| Compound | Space group | Method | Volume [Å³/atom] |
|---|---|---|---|
| NbSn2PtTe7Se | Pm | r²SCAN+D3(BJ) | 29.3 |